Computed values

SrU2O6 in P3112, #151, non-spin-polarized by r²SCAN => D_calc 9.21 g/cm³, cohesive energy E_c 6.73 eV per atom, DOS at E_F 1.352 per eV per atom
La2CuAuSe4 in P21212, #18 by r²SCAN+rVV10 => mean atomic volume 24.2 Å^3/atom
Ba8LaCo in P-3m1, #164 by r²SCAN => mean atomic volume 56.5 Å^3/atom
LiAgBa2O4 in P4/mmm, #123 by HSE => computed energy band gap 2.16 eV
URu2Pt in P4/mmm, #123 by r²SCAN => D_calc 16.41 g/cm³, decomposition energy (negative if stable) -33 meV atom⁻¹, cohesive energy E_c 6.49 eV per atom, DOS at E_F 0.65 per eV per atom
YReSi in P-62m, #189 by r²SCAN => rigidity modulus 62 GPa, elastic modulus 163 GPa
VCrH4 in I41/amd, #141 by r²SCAN => largest atomic magnetic moment 2.20 μ_B, saturation magnetic polarisation J_s 0.00 T, spin polarization ratio at the Fermi energy (absolute value) 0.0 %
Ba3CrO5 in P4/mbm, #127 by r²SCAN+U => D_calc 6.18 g/cm³, decomposition energy (negative if stable) 63 meV atom⁻¹
Mn4Fe5Co in P4mm by r²SCAN => D_calc 7.37 g/cm³, cohesive energy E_c 4.12 eV per atom, DOS at E_F 0.65 per eV per atom
NpRu2Ge2 in I4/mmm, #139 by r²SCAN => magnetic moment per atom 0.00 μB per atom
MgH(BH4) in Pbcm, #57 by r²SCAN => mean atomic volume 11.9 Å^3/atom
Tb2O2S in P-3m1, #164 by HSE (remark: 4f levels left out) => computed energy band gap 4.06 eV
YPtBi in F-43m by r²SCAN => energy released on N2 uptake 2.11 eV per molecule, first-step gravimetric N2 capacity 2.4 %
Na3H2(BH4) in Cmc21 by r²SCAN => magnetic moment per atom 0.00 μB per atom
MgTlBi in Pnma by r²SCANh => formation energy -0.23 eV per atom
cubic Laves phase ScIr2, compare: structure by RPBE against the same structure => relative energy ΔE_RPBE with respect to the trial's reported lower-energy structure 34 meV atom⁻¹